Computed values

| Compound | Theory | Remark | Activation energy E_a (reference: reactants adsorbed separately) [eV] |
|---|---|---|---|
| surface step NH2* + O* → NH* + OH* on the (100) face of iridium | optB88-vdW//rev-vdW-DF2 | the same calculation in rev-vdW-DF2 missed its lab check; a lower minimum lies just before the saddle | 0.33 |